Computed values

When SrSc2NiO5 (I4/mcm) is calculated with PBE+U, the largest atomic spin magnetic moment is 1.690 μB.
When a sheet of CdNiCl4 is calculated with DFT-PBE, the largest atomic spin magnetic moment is 1.479 μB.
When ZrMo2ReS8 (P3m1) is calculated with DFT (LDA), the largest atomic spin magnetic moment is 0.160 μB.
We ran DFT (LDA) on MnTiSr2O6 (P4/mmm) (uniaxial [100] strain of +1%) (remark: not the ground state) and found that its largest atomic spin magnetic moment is 2.508 μB, its E_strained − E_unstrained is 0.940 meV/atom and its uniaxial stress (tension positive) is 2.998 GPa.
Experimentally, Mn0.50Zn0.50 (alloy, β1, CsCl type, Pm-3m) has an ordered moment of 3.4 μB (for Mn, canted, total Mn moment, neutron diffraction). We ran AM05 on B2 MnZn (Pm-3m) and found that its largest atomic spin magnetic moment is 3.293 μB.
We ran PBE+U on NaRh3Cr2O8 (R3m) and found that its largest atomic spin magnetic moment is 3.600 μB.
When LiFeC2O6 (R32) (+1.5% uniaxial strain along [0001], other dimensions held) is calculated with PBE+U, the largest atomic spin magnetic moment is 4.221 μB.
We ran PBE+U on NiCuCs4F8 (P4/mmm) and found that its largest atomic spin magnetic moment is 1.850 μB.
When Ti2VHfO8 (Cmm2) is calculated with DFT-PBEsol, the largest atomic spin magnetic moment is 0.883 μB.
We ran DFT-PBE on Y3Co3As4 (I-43d) and found that its largest atomic spin magnetic moment is 0.600 μB.
We ran DFT-r2SCAN on ScSbCo2O6 (R3) and found that its largest atomic spin magnetic moment is 2.650 μB.
When Li2MnF6 (P42/mnm) is calculated with DFT-PBEsol, the largest atomic spin magnetic moment is 2.378 μB and the energy relative to the P-3m1 phase is -30.67 meV/atom.
We ran PBE+U on CoPtCsF5 (Imma) and found that its largest atomic spin magnetic moment is 2.780 μB.
When Mn2Y2O7 (Fd-3m) (-1.5% (001) biaxial strain) is calculated with DFT-PBEsol, the largest atomic spin magnetic moment is 2.760 μB, the E_strained − E_unstrained is 6.355 meV/atom and the average in-plane normal stress (+ tensile, − compressive) is -6.011 GPa.
Measurements on MnS (α, Fm-3m) find an ordered moment of 5 μB (for Mn, low temperature, neutron diffraction). We ran DFT-PBEsol on MnS (Cmc21) and found that its largest atomic spin magnetic moment is 3.911 μB.
We ran DFT-r2SCAN on MgCuFeF6 (P321) and found that its largest atomic spin magnetic moment is 4.150 μB.
We ran DFT-r2SCAN on LuCoF6 (P42/mcm) and found that its largest atomic spin magnetic moment is 3.260 μB.
We ran PBE+U on CsK2V2F9 (P63/mmc) and found that its largest atomic spin magnetic moment is 1.890 μB.
When unstrained NiO (NaCl type, rhombohedrally distorted, R-3m) is measured, the ordered moment is 1.8 μB (for Ni). When NiO (R-3m) (uniaxial [11-20] strain of +1%) is calculated with DFT-PBEsol, the largest atomic spin magnetic moment is 1.266 μB, the E_strained − E_unstrained is 0.455 meV/atom and the uniaxial stress (tension positive) is 1.760 GPa.
When ErNi4Ag (F-43m) (-1% biaxial strain in the (001) plane) is calculated with DFT-PBEsol, the largest atomic spin magnetic moment is 2.651 μB and the average in-plane normal stress (+ tensile, − compressive) is -2.391 GPa.
We ran PBE+U on AgFe3Mn4O12 (Im-3) and found that its largest atomic spin magnetic moment is 4.250 μB.
We ran PBE+U on TiMnCdO4 (Imma) and found that its largest atomic spin magnetic moment is 4.580 μB.
We ran DFT-HSE06 on Al2FeLaO6 (I-42m) (remark: not the ground state) and found that its largest atomic spin magnetic moment is 4.021 μB.
When TaFeBa2O6 (P4/mmm) is calculated with rev-vdW-DF2+U (remark: not the ground state), the largest atomic spin magnetic moment is 4.282 μB.
When Fe2Hf4B (Fd-3m) is calculated with DFT-PBE, the largest atomic spin magnetic moment is 1.460 μB.
When VNa2O3 (Cmc21) (at the lattice parameters of Na2SiO3) is calculated with r²SCAN0, the largest atomic spin magnetic moment is 0.996 μB.
We ran DFT-PBE on HgMn8Ta3 (Cm) and found that its largest atomic spin magnetic moment is 1.260 μB.
We ran DFT-r2SCAN on CrZn3Ni3O8 (C2/m) and found that its largest atomic spin magnetic moment is 2.300 μB.
We ran rSCAN on CrAgO2 (P2/m) and found that its largest atomic spin magnetic moment is 2.788 μB.
When Pb4Cu8Gd3 (P63mc) is calculated with PBE+U, the largest atomic spin magnetic moment is 6.970 μB.
When MnCl2 (C2/m) is calculated with DFT-HSE06, the largest atomic spin magnetic moment is 4.507 μB.
When Ni2EuAs2 (I4/mmm) (-1.6% (001) biaxial strain) is calculated with DFT-PBE, the largest atomic spin magnetic moment is 6.468 μB, the E_strained − E_unstrained is 3.948 meV/atom and the average in-plane normal stress (+ tensile, − compressive) is -2.205 GPa.